[r²SCAN] an extra Ag atom in amorphous La2O3, charge 0, mean over cells' lowest sites (remark: a learned potential made the glass): Bader effective charge of Ag, positive for electron loss = -0.03 e, net spin moment = 1 μB